First-principles data

The reaction Si-CH3 + HBr → Si-Br + CH4 of one molecule with one Si-CH3 bond in organosilicate glass (SiCOH) with CH3/Si = 1 (Si<sub>22</sub>C<sub>22</sub>O<sub>33</sub>H<sub>66</sub> model) (lowest value found among bonds of this type) was studied in r2SCAN on r2SCAN+rVV10 geometries (remark: the same calculation in r2SCAN+rVV10 missed its lab check on reaction energies; the glass is a bond-switching model), where its final-state energy relative to the free reactant molecule and pristine glass (by-product in the gas phase, negative if exoergic) equals -1.17 eV.
Within PBE0-D3(BJ) on r2SCAN+rVV10 geometries, the reaction Si-O + HCl → Si-Cl + H-O of one molecule with one Si-O bond in amorphous Si<sub>44</sub>O<sub>66</sub> cell representing SiOₓ at x = 1.5 (for one 1.66 Å bond between the attacked Si (bound to 2 O, 2 Si) and the leaving O (bound to 2 Si, bond angle 145°), selected for a low-energy transition state) (remark: the same calculation in r2SCAN+rVV10 missed its lab check on reaction energies; the glass is a bond-switching model) is found to have a reaction energy relative to the gas-phase molecule and the pristine glass (negative = exothermic) of -0.08 eV.